Within TASK, AgAlGeS4 (I-4) is found to have a hole mass (harmonic mean over directions) of 1.396 m_e and a median energy of the optical transitions of 7.453 eV.
C6H4Br2O2Se (Pc) (under 1.5 GPa pressure) was studied in DFT (LDA) (remark: doubtful), where its hole mass (harmonic mean over directions) equals 3.657 m_e.
Within rVV10, C7H3ClN2O2 (P-1) (under 4.5 GPa pressure) (remark: doubtful: the cell isn't fully relaxed) is found to have a hole mass (harmonic mean over directions) of 2.801 m_e.
Within DFT-r2SCAN, SrAsH (R3m) is found to have a hole mass (harmonic mean over directions) of 0.291 m_e and a median energy of the optical transitions of 4.620 eV.